Simulation summary

r2SCAN+rVV10 predicts that LiBiGa6O12 (space group R-3) has a density of 6.43 g/cm³, an energy above competing phases of 208 meV/atom and a cohesive energy of 4.57 eV/atom. r2SCAN predicts that Be4HgPo3Te2 (space group P1) has a density of 7.05 g/cm³ and a cohesive energy of 2.88 eV/atom. r2SCAN gives CsCl-type PdAl a density of 7.80 g/cm³, a cohesive energy of 4.74 eV/atom and a states at Fermi level of 0.297 per eV per atom. Experimentally, it has a density of 7.812 g/cm³ (cubic, phase stable above 1128 K, X-ray). rev-vdW-DF2 gives K2Th2As3 (space group R-3m) a density of 5.17 g/cm³, an energy above competing phases of 28 meV/atom and a states at Fermi level of 0.33 per eV per atom. r2SCAN gives SnV2O7 (space group P2_1) a density of 3.39 g/cm³, an energy above competing phases of 13 meV/atom and a cohesive energy of 5.53 eV/atom. r2SCAN gives Rb4InHf3SbO12 (space group P3m1) a density of 7.27 g/cm³ and an energy above competing phases of 14 meV/atom. r2SCAN predicts that TaNbB4 (space group P6/mmm) has a density of 9.56 g/cm³, an energy above competing phases of 35 meV/atom, a cohesive energy of 7.21 eV/atom and a states at Fermi level of 0.32 per eV per atom. r2SCAN gives NdAgOS (space group P4/nmm) a density of 6.83 g/cm³ and an energy above competing phases of 21 meV/atom. revTPSS predicts that V2GeSiAs2 (space group P-4m2) has a density of 6.75 g/cm³ and a states at Fermi level of 0.22 per eV per atom. r2SCAN gives MgNi2Ga (space group Fm-3m) a density of 7.03 g/cm³, an energy above competing phases of 42 meV/atom, a cohesive energy of 3.76 eV/atom and a states at Fermi level of 0.56 per eV per atom. r2SCAN predicts that CuSb (space group P-3m1) (spin polarization neglected) has a density of 6.99 g/cm³, a cohesive energy of 2.98 eV/atom and a states at Fermi level of 0.464 per eV per atom. r2SCAN+rVV10 predicts that SnTaS3 (space group P1) has a density of 6.29 g/cm³, an energy above competing phases of 15 meV/atom, a cohesive energy of 5.13 eV/atom and a states at Fermi level of 0.38 per eV per atom.